DFT results

Ho$_2$Zn(SO$_4$)$_2$(TeO$_3$)$_2$ [P-1, no. 2] by r2SCAN meta-GGA => isochoric specific heat at 298 K 0.395 J/(g K)
Li2Ti3O7 [P21/m] by r2SCAN meta-GGA => isochoric specific heat at 298 K 0.812 J/(g K)
half-Heusler LiZnAs [F-43m] by r2SCAN meta-GGA => isochoric specific heat at 298 K 0.460 J/(g K)
CaLa2Se4 [I-42d] by r²SCAN+rVV10 => isochoric specific heat at 298 K 0.266 J/(g K)
RuIrF6 [P312] by r2SCAN meta-GGA => isochoric specific heat at 298 K 0.393 J/(g K)
Mg$_2$TaMoO$_6$ [R3, no. 146] by r²SCAN+U => isochoric specific heat at 298 K 0.445 J/(g K)
Ca2MgP2 [Cmc21] by r2SCAN meta-GGA => isochoric specific heat at 298 K 0.680 J/(g K)
MnCr(PO4)2 [P21/m] by r²SCAN+U => isochoric specific heat at 298 K 0.643 J/(g K)
TlPrTe$_2$ [R-3m, no. 166] by r²SCAN+rVV10 => isochoric specific heat at 298 K 0.164 J/(g K)
xenotime-type LuPO$_4$ by r2SCAN meta-GGA => isochoric specific heat at 298 K 0.366 J/(g K)
Sn$_3$PS$_4$F$_3$ [R3, no. 146] by r2SCAN meta-GGA => isochoric specific heat at 298 K 0.427 J/(g K)
NaIO$_2$F$_2$ [Cmcm, no. 63] by r2SCAN meta-GGA => isochoric specific heat at 298 K 0.562 J/(g K)